Simulation summary

formula & symmetry & system & functional & remark & result \\
\hline
HfH(NH)* dissociation to Hf(NH)* + H* on the HfN(100) surface exposing both Hf and N & - & - & RPBE//rev-vdW-DF2 & this method puts whole depositions too far uphill & reaction energy E_rxn, non-interacting separate adsorbates 0.70 eV \\
wurtzite ZnO & P63mc & Ir replacing Zn, charge 0, spin 3/2, about C3v symmetry, nucleus: O with 3 Zn at 1.96 to 1.97 Å and 1 Ir at 2.13 Å, 2.13 Å from the atom with the most spin & HSE06 & - & ¹⁷O principal hyperfine coupling constant (smallest in magnitude) -14.3 MHz; ¹⁷O HFC principal value A_ii (second largest in magnitude) -14.3 MHz; ¹⁷O A-tensor eigenvalue of largest magnitude -23.0 MHz; core contribution to the ¹⁷O Fermi contact term 5.01 MHz \\
amorphous phase of InGaZnO4 (3 K/ps quench) & - & O atom (neighbours Ga at 1.82 Å (which has 4 O), Zn at 1.98 Å (4 O), Zn at 2.02 Å (5 O), Zn at 2.11 Å (5 O)), quenched structure 6, no defects, broadening of 1 eV, energy axis shifted so the ZnO peak matches experiment & r2SCAN with a full core hole & such values missed their lab check; a learned potential made the glass & E_onset (O K-edge, σ = 0.25 Mb) 532.33 eV; O K-edge XAS centroid (528–548 eV) 539.04 eV; E_peak (O K-edge XAS, peak 1 of 2) 534.5 eV; position of the 2nd of 2 oxygen K-edge absorption peaks 538.2 eV \\
alpha-quartz SiO2 & - & Sn–Ge complex (Sn_Si–Ge_Si), total spin moment of 0 μB in the 0 charge state and 1 μB in the -1 charge state & HISS & the same atoms are lower as another defect & configuration coordinate displacement ΔQ for the 0/-1 transition 5.96 amu^½ Å; largest atomic displacement between the 0 and -1 charge states 0.67 angstrom \\
oxygen vacancy in amorphous gallium–tin–zinc oxide (Ga:Sn:Zn atomic ratio 1:2:4) & - & mean value for 3 oxygen sites, each adjacent to 1 gallium, 1 tin and 2 zinc atoms & HSE06 & a learned potential made the glass; probably too shallow; leaves out levels buried in the valence band; some of its traps are shallow in r2SCAN, and may ionise in a larger cell & filled KS defect level referenced to the conduction-band minimum, charge 0 -1.20 eV \\
reaction Ru(PhEt)(chd)* → Ru(chd)* + PhEt* on Ru(10-15) precovered with 5.9 O per nm² & - & 1.69 nm² cell, PhEt: ethylbenzene, chd: 1,3-cyclohexadiene & harmonic transition-state theory on optB88-vdW//rev-vdW-DF2 & the same calculation in rev-vdW-DF2 missed its lab check on clean surfaces' barriers; a bond is so stretched that an adsorbate may be little more than its pieces; the layer rearranges into a higher form than its reference, and a lower one may exist; the search may have missed a lower arrangement of the layer; may be too fast, as any rise to the separated fragments isn't counted & base-10 logarithm of the forward reaction rate constant in s⁻¹ at 200 °C 13.0; base-10 logarithm of the forward reaction rate constant in s⁻¹ at 300 °C 13.1; base-10 logarithm of the forward reaction rate constant in s⁻¹ at 400 °C 13.1 \\
the reaction CH3C(CH)CH3* → CH3C(C)CH3* + H* on Si-terminated Mo5Si3(110) & - & - & rev-vdW-DF2 & - & C-H separation at the saddle point for the dissociating bond 1.58 angstrom; ν_imag of the transition state (magnitude, slab frozen) 845 cm^-1; transition-state net Bader charge of the adsorbate -1.13 e; zero-point vibrational energy correction to the forward reaction barrier -0.15 eV \\
Al(CH3)2Cl on Al/Co-terminated CoAl(110) with 6.6 preadsorbed Cl atoms/nm² & - & surface cell area 0.91 nm² & r2SCAN+rVV10//rev-vdW-DF2 & the same calculation in rev-vdW-DF2 missed its lab check on clean surfaces; the energy of spin polarization is rev-vdW-DF2's; an adsorbed state may be short-lived; the slab's lower magnetic state isn't used & surface binding energy of the adsorbate, E_b (negative if bound) -0.50 eV \\